{"compound": "Cu", "space_group": "Fm-3m", "system": "atomic B adsorbate on the (111)-oriented surface, unreconstructed, with the A step (close-packed, with a square microfacet), on the vicinal (557) surface with terraces 12.4 Å wide, one B per 7.6 Å of step, with B in the terrace's middle, bonded to 4 Cu of the terrace", "method": "r2SCAN+rVV10 on rescaled PBEsol geometries", "remark": "not checked against measurements", "ΔE vs. lowest-energy terrace site [eV]": 0.01}
{"compound": "OH-terminated α-cristobalite SiO2(101) with 4.9 OH nm⁻² as single silanols", "system": "reaction O-TiBr3* + H2O → O-TiBr2(OH)* + HBr (co-reactant's ligand exchange; following O-H* + TiBr4 → O-TiBr3* + HBr; the grafted Ti is bonded to one O of the surface), 1.63 nm² cell", "method": "HSE06-D3(BJ)//r2SCAN+rVV10 with a ωB97M-V cluster correction", "remark": "not checked against measurements", "reactant adsorption energy (negative if bound) [eV]": -1.04, "energy of reaction ΔEr (reactants and products both separated) [eV]": 0.01, "ΔE_rxn from separated reactants to products still adsorbed on the surface [eV]": -0.38, "energy change on desorption of the product molecule (adsorbed → gas) [eV]": 0.39}